| Compound | Symmetry | Case | Method | Remark | Result | expt. |
|---|---|---|---|---|---|---|
| Al2Ga2La | I4/mmm, #139 | - | DFT-r2SCAN | - | a 4.256 angstrom; c-axis lattice parameter 11.20 angstrom; ρ 5.441 g/cm³; average nearest-neighbour interatomic distance 2.721 angstrom | a = 4.276, c = 11.16 Å (BaAl4 type, approximate composition, end of homogeneity range) |
| Mg5P4Sr | P-3m1, #164 | - | DFT-PBEsol | - | second-order elastic constant C13 31.57 GPa; second-order elastic constant C33 102.6 GPa; second-order elastic constant C44 38.24 GPa; Poisson's ratio (Hill) 0.262; polycrystalline longitudinal sound velocity 6.362 km s⁻¹; transverse acoustic velocity v_T in polycrystalline form 3.613 km s⁻¹ | - |
| titanite-type CaGe2O5 | C2/c, #15 | uniaxial strain ∥ [010]: -3%, transverse dimensions constant | DFT-PBEsol | - | static relative permittivity 11.9 | unstrained CaGe2O5 (phase not stated): static permittivity 10.9 (ceramic, at 10 GHz) |
| HgGa2Se2 | R-3m | - | MN15 | - | computed energy band gap 3.44 eV | - |
| NPdV3 | Pm-3m, #221 | - | DFT-r2SCAN | - | volume 12.0 Å^3/atom | - |
| KRbSe5 | Cm, #8 | - | DFT-PBEsol | - | transverse acoustic velocity v_T in polycrystalline form 1.587 km s⁻¹; θ_D from the mean sound velocity 171.6 K | - |
| Al2Ir | Fm-3m, #225 | - | DFT-r2SCAN | - | ρ 8.158 g/cm³; average nearest-neighbour interatomic distance 2.534 angstrom; a 5.852 angstrom; ⟨d⟩ from the Al site to its 4 NNs 2.534 angstrom | - |
| HgMgN2Sr | I4mm, #107 | - | DFT-r2SCAN | without LO-TO splitting | maximum zone-center phonon frequency (no LO-TO splitting) 663 cm-1 | - |
| InO2PS2 | P1, #1 | - | DD-RSH-CAM | - | computed E_g^dir 5.265 eV | - |
| Cs2FeO6Sr | Fm-3m, #225 | - | PET-OMat-S (machine-learned potential) | not the ground state | volume 17.2 Å^3/atom | - |
| BaSiSnZn2 | I4mm, #107 | - | DFT-HSE06 | - | DOS near E_F (about ±0.2 eV) 0.182 states/eV per atom | - |
| MoTa5Ti2 | I4/mmm, #139 | - | DFT-PBEsol | - | lowest optical-branch frequency at the BZ center (negative for an imaginary mode) 79.52 cm-1; ρ_ab (phonon-limited, 300 K) 30.39 micro-ohm cm; phonon-limited electrical resistivity ρ_c at 300 K 26.05 micro-ohm cm; dimensionless electron–phonon coupling λ_el-ph 1.403; average distance an electron travels between collisions at 300 K 2.009 nm | - |